Computed values

r²SCAN+D3(BJ) run on I2 La2 Sn1 [P3̄m1], neutral argon at an interstitial site, 35-atom cell finished: largest shift of a host atom = 0.194 Å
r²SCAN run on AgPbSeF [P4/nmm], neutral Ag interstitial, 32-atom cell finished: largest shift of a host atom = 0.616 Å
r²SCAN run on N4 Nb1 Zr4 [I4/m], neutral zirconium self-interstitial, 36-atom cell finished: largest shift of a host atom = 1.846 Å
r²SCAN run on BaPdGa [P63/mmc], neutral O interstitial, 24-atom cell finished: largest shift of a host atom = 0.184 Å
r²SCAN run on B2 Co1 Ir5 Mg2 [P4/mbm], neutral hydrogen at an interstitial site, 40-atom cell finished: largest shift of a host atom = 0.186 Å
r²SCAN+rVV10 run on Se1 Te7 V3 W1 [Cm], neutral oxygen at an interstitial site, 36-atom cell finished: largest shift of a host atom = 0.231 Å
r²SCAN run on I6 K1 Sc1 Tl2 [R3], neutral thallium self-interstitial, 30-atom cell finished: largest shift of a host atom = 0.651 Å
r²SCAN run on Al5 As2 In2 P5 [R3m], neutral phosphorus self-interstitial, 42-atom cell finished: largest shift of a host atom = 0.828 Å
GGA-PBEsol run on Sr2IrGe [Amm2], neutral Ir interstitial, 32-atom cell finished: largest shift of a host atom = 0.595 Å
r²SCAN run on ordered PbS₀.₂Se₀.₆Te₀.₂ [I4mm], neutral hydrogen at an interstitial site, 30-atom cell finished: largest shift of a host atom = 0.286 Å
GGA-PBEsol run on Bi2 Br1 O4 Sm1 [P4/mmm], neutral hydrogen at an interstitial site, 32-atom cell finished: largest shift of a host atom = 0.272 Å
GGA-PBEsol run on MoSi2O6 [C2/c], neutral Cu interstitial, 36-atom cell finished: largest shift of a host atom = 0.149 Å
r²SCAN+rVV10 run on Mo3 Te8 Ti1 [P6̄m2], neutral titanium self-interstitial, 36-atom cell finished: largest shift of a host atom = 1.915 Å
r²SCAN run on Pt3 Ti4 [R3̄], neutral hydrogen at an interstitial site, 28-atom cell (remark: doubtful: a reported test of magnetic order or of stability may not show what is said of it) finished: largest shift of a host atom = 0.656 Å
r²SCAN run on Ba3 Ca1 Sr2 [Cmmm], neutral strontium self-interstitial, 24-atom cell finished: largest shift of a host atom = 2.958 Å
r²SCAN run on Co1 Ru1 Si2 Ta2 [R3̄m], neutral hydrogen at an interstitial site, 24-atom cell finished: largest shift of a host atom = 0.141 Å